DFT results

* CdMg3S2Te3Zn (space group Cm, #8): WC (remark: doubtful: it includes the strain energy of another functional's geometry) E_mix (ref. CdZn4S2Te3 and CdMg4S2Te3, both Cm) 36.98 meV atom⁻¹
* GaIn3S2Se2 (space group R3m, #160), uniaxial strain ε = -1.5% along [11-20]: r²SCAN+D3(BJ) V/N 26.5 Å^3/atom
* GeNi5 (space group Cmmm, #65): PBEsol+SOC net magnetization 0.10 μB per atom
* As2Hg3In3PSe3 (space group Cm, #8), +4.5% equibiaxial strain in (010), other strain components zero: HISS+SOC theoretical smallest direct gap 0.253 eV, energy relative to the unstrained structure 51.65 meV atom⁻¹, average in-plane normal stress (+ tensile, − compressive) 5.660 GPa
* BaCuSrZn (space group R3m, #160): DFT-HSE06 DOS near E_F (about ±0.2 eV) 0.677 states/eV per atom
* BCu2InS4 (space group I-4, #82): PET-OMAD-S (machine-learned potential) V/N 17.1 Å^3/atom
* AlCo3W2 (space group Cmmm, #65): DFT-r2SCAN (remark: doubtful: a missing or small moment may come from starting with too little spin, or none) DOS near E_F (about ±0.2 eV) 0.625 states/eV per atom
* Ga4NP2Sb (space group P3m1, #156), uniaxial strain ε = +2% along [1-100]: DFT-r2SCAN cell length a 3.852 Å, unit-cell parameter c 12.65 Å, ρ_calc 4.949 g/cm³, mean distance to the closest neighbouring atom 2.236 Å, minimum first-shell coordination distance d_min of N 1.945 Å, distance from N to its farthest first-shell neighbor 1.945 Å
* CGaMo2 MAX phase (space group P6_3/mmc, #194): DFT-PBEsol softest optical mode frequency at q = 0 (negative if unstable) 80.65 1/cm
* orthorhombic GeNi, uniaxial strain ε = +1% along [001]: HSEsol DOS near E_F (about ±0.2 eV) 0.195 states/eV per atom, energy relative to the unstrained structure 0.413 meV atom⁻¹, uniaxial normal stress (compression negative) 1.255 GPa
* AgBaCaIrN (space group Imma, #74), biaxial ε_∥ = +1%, (001) plane: DFT-HSE06 (remark: without LO-TO splitting) ω_max(Γ) 774 1/cm
* ReSSe (space group C2/m, #12): optPBE-vdW bulk modulus B 39 GPa
* rock-salt BaTe, at 0.5 GPa: DFT-PBEsol directional harmonic mean hole mass ⟨1/m_h*⟩⁻¹ 0.343 m_e
* Pd2PtSc3 (space group P4/mmm, #123): MACE-MPA-0 (machine-learned potential) Voigt–Reuss–Hill shear modulus 36.36 GPa, E_Hill 98.22 GPa, C11 145.2 GPa, C12 92.20 GPa, C13 92.66 GPa, C33 141.1 GPa
* Al3CuRu2 (space group Cmmm, #65): SOGGA DOS near E_F (about ±0.2 eV) 0.317 states/eV per atom
* AuSc5 (space group C2/m, #12): DFT-PBEsol Voigt–Reuss–Hill shear modulus 33.79 GPa, E_Hill 86.29 GPa, Poisson's ratio from the Hill-averaged bulk and shear moduli 0.277, longitudinal wave speed c_L in a polycrystal 4.544 km s⁻¹, polycrystalline transverse sound velocity 2.524 km s⁻¹, θ_D from elastic constants 298.7 K
* FGaS (space group R3m, #160), at 2 GPa: rVV10 theoretical smallest direct gap 2.957 eV
* AgCu2Ga (space group P4/mmm, #123): DFT-PBEsol bulk modulus B 135 GPa
* NbCo3S4 (space group P-43m): DFT (LDA) (remark: not the ground state) DOS near E_F (about ±0.2 eV) 1.143 states/eV per atom, spin polarisation in the vicinity of the Fermi level -45.14 %, highest spin moment of any atom 1.621 μB
* AuPt (space group P6_3/mmc, #194): DFT-PBEsol DOS near E_F (about ±0.2 eV) 0.593 states/eV per atom, ⟨v_F⟩ 6.271 10⁵ m/s, intraband plasma frequency ω_p (isotropic average) 6.678 eV, bare in-plane plasma frequency ω_p,ab 7.114 eV, free-carrier plasma energy in the c direction 5.709 eV, product of resistivity and electron mean free path, averaged over directions 8.483 10⁻¹⁶ Ω m²
* Ba2ScAsO6 (space group Fm-3m): DFT-PBEsol softest optical mode frequency at q = 0 (negative if unstable) 133.3 1/cm, direction-averaged optical dielectric constant 4.847, directionally averaged long-wavelength refractive index 2.202, optical birefringence (extraordinary minus ordinary) 0.000
* NiSi (space group P6_3/mmc, #194): DFT (LDA) DOS near E_F (about ±0.2 eV) 0.481 states/eV per atom, ⟨v_F⟩ 7.080 10⁵ m/s
* rock-salt SSc, uniaxial [110] strain of +3.6%, laterally clamped: DFT-r2SCAN (remark: without LO-TO splitting) ω_max(Γ) 318 1/cm
* H6NaOsY (space group F-43m, #216): DFT-PBEsol Voigt–Reuss–Hill shear modulus 47.40 GPa, E_Hill 117.0 GPa, C11 137.4 GPa, C12 41.30 GPa, C44 46.97 GPa